Simulation summary

- CaAlBi (#129): r2SCAN+rVV10 density 5.58 g/cm³, cohesive energy 3.11 eV/atom, states at Fermi level 0.69 per eV per atom